First-principles data

1. Ag2ZnSiTe4 (I-4): G0W0@r2SCAN, with spin-orbit coupling where it matters, at 300 K n-type DOS effective mass md* at the G₀W₀ level 0.12 m_0